Computed values

- BiIr4S8 (No. 12): r²SCAN distance between the nearest iridium and sulfur atoms 2.27 Å, distance between the nearest bismuth and sulfur atoms 2.85 Å
- Ag2Zn8Al (No. 12): r²SCAN electric field gradient Vzz at Ag -1.12 ×10²¹ V/m², silver electric field gradient (EFG) asymmetry parameter 0.07, electric field gradient Vzz at Al 0.60 ×10²¹ V/m², aluminum electric field gradient (EFG) asymmetry parameter 0.73, absolute value of the nuclear quadrupole coupling constant of aluminum 2.14 MHz, position of the highest-frequency peak in the aluminum NQR spectrum 0.592 MHz
- C6H8AgBrN2 (No. 14): r2SCAN+rVV10 B/G 3.00, longitudinal wave velocity 3.02 km s⁻¹, sound velocity vT (shear mode) 1.45 km s⁻¹, average elastic wave velocity vm 1.63 km s⁻¹, Debye temperature 220 K, minimum lattice thermal conductivity κ_min 0.68 W/(m K)
- Ca2MnTe3 (No. 63): r2SCAN+rVV10 electron effective mass 0.59 m_e